Within r2SCAN ΔSCF on r2SCAN+rVV10 geometries, a C atom (bonded to 3 H and Si; C-Si 1.87 Å) of intact adsorbed SiMe3(NMe2) on Ru(0001) surface with a 1/4 ML p(2×2) oxygen adlayer in hcp hollow sites (coverage 0.99 per nm²) (remark: not checked against measurements) is found to have a core-level C 1s binding-energy shift (relative to C bonded to 3 H and Si in gaseous SiMe3(NMe2), after adding the adsorbate-free surface's work function) of -0.71 eV, an initial-state part of the C 1s shift (relative to C bonded to 3 H and Si in gaseous SiMe3(NMe2), after adding the adsorbate-free surface's work function) of 1.79 eV and a final-state (screening) part of the C 1s shift (relative to C bonded to 3 H and Si in gaseous SiMe3(NMe2), after adding the adsorbate-free surface's work function) of -2.50 eV.
The etch step *In + *OH + HCl(g) → *In-Cl + H2O(g) (HCl turning OH into H2O, with its Cl going to In; once the site has reacted with 1 HCl) on bare a-InGaZnO₄ (1.16 nm² cell) was studied in HSE06-D3(BJ)//r2SCAN+rVV10 (remark: not checked against measurements; one patch of a glass that a learned potential made; other bonds change too; the reference surface relaxed to a lower form), where its reverse barrier (from the adsorbed products) equals 1.27 eV and its overall barrier (largest rise from any state to a later one, desorption included) equals 1.20 eV.
A Ga atom (with a share of the trapped electrons; neighbours O at 1.85, 1.94 and 1.97 Å; nearest metal Ga at 2.58 Å; 1.32 Å from the defect) at an O vacancy (charge 0; the missing O was bonded to 2 Ga and 1 Zn; nearest metals Ga at 1.3 Å, Ga at 1.3 Å, Zn at 3.0 Å, Zn at 3.0 Å and Zn at 3.5 Å) in In-Ga-Zn oxide (amorphous, 1:3:6 metal atomic ratio) was studied in HSE06 on r2SCAN geometries (remark: such values missed their lab check; a learned potential made the glass; includes a lasting rearrangement of the glass; the sign means little, as η is near 1), where its quadrupole coupling C_Q of ⁷¹Ga equals 22.7 MHz and its field-gradient asymmetry η equals 1.
Within r2SCAN+rVV10, Ti-doped t-Hf₀.₅Zr₀.₅O₂ (P42/nmc, 6.25% Ti on cation sites) (clamped to the polar phase's (111) plane at +1% biaxial strain, in its own lowest orientation, one quasi-random Hf15Zr15Ti2O64 cell) (remark: this method missed its lab check) is found to have an energy relative to the polar Pca21 film of 34.2 meV per formula unit.
An N atom (in C2H6N; bonded to 2 C, and to 2 Rh of the surface) of the adsorbed product of the step Hf(NMe2)4 → Hf(NMe2)3* + NMe2* on bare Rh(111) (coverage 1.01 per nm²) was studied in r2SCAN+rVV10 (remark: the product may have lower forms), where its shortest bond length N-C equals 1.46 Å, its longest bond length N-C equals 1.47 Å, its shortest bond length N-Rh (to the surface) equals 2.06 Å, its longest bond length N-Rh (to the surface) equals 2.16 Å and its height above the adsorbate-free surface's top heavy atom equals 1.8 Å.
A surface O atom (bonded to H and 2 Al, and to C of the adsorbate; donating 2 H bonds to O; 0.1 Å above the adsorbate-free surface's top heavy atom) beside intact adsorbed CF2 on hydroxylated α-Al₂O₃ (0001) facet with bridge-bonded OH at a surface concentration of 15.3/nm² (coverage 0.73 per nm²) was studied in r2SCAN on r2SCAN+rVV10 geometries, where its Bader charge of O (ground state) equals -1.32 e and its Bader charge of O (with the core hole, counting its charge) equals -0.85 e.
Within rev-vdW-DF2, BBB* on Si-terminated NbSi₂(101̄2) (remark: the surface itself rearranges) is found to have a shortest bond from adsorbate B to surface Si of 2.01 Å, a shortest bond from adsorbate B to surface Nb of 2.26 Å and a longest B-B bond length within the adsorbate of 1.78 Å.
A surface W atom (bonded to 10 W, and to O and C of the adsorbate; level with the adsorbate-free surface's top heavy atom; one of 3 alike) beside the adsorbed product of the step W(CO)6 → W(CO)5* + CO* on adsorbate-free W (110) facet (coverage 0.88 per nm²) was studied in r2SCAN ΔSCF on r2SCAN+rVV10 geometries (remark: its lab check passed, but had no case like this; the product may have lower forms), where its core-level W 4f7/2 binding energy (from the Fermi level, calibrated to one measured line) equals 31.44 eV, its core-level W 4f7/2 binding-energy shift (relative to the substrate's own line) equals 0.05 eV, its initial-state part of the W 4f7/2 shift (relative to the substrate's own line) equals 0.15 eV and its final-state (screening) part of the W 4f7/2 shift (relative to the substrate's own line) equals -0.10 eV.